BaRh2In (R-3m), (10-10) surface, 8.0 Å film by HISS → workfunction 3.28 eV
rhombohedral Ir$_{3}$Sc$_{4}$ (R$\bar{3}$m), (0001)-oriented surface, 21.9-Å-thick slab by rev-vdW-DF2 → near-Fermi-level density of states (DOS, window half-width ≈ 0.2 eV) 0.563 states/eV per atom
tetragonal Ga$_{3}$BaSi (I4mm), $\mathrm{Ba_{i}}$[0], supercell of 45 atoms by DFT-LDA → near-Fermi-level density of states (DOS, window half-width ≈ 0.4 eV) 0.344 states/eV per atom
Cu2Ga6As3PTe4 (Fmm2) by PET-MAD-S 1.6+D3(BJ) (machine-learned potential) → enthalpy of formation -0.38 eV per atom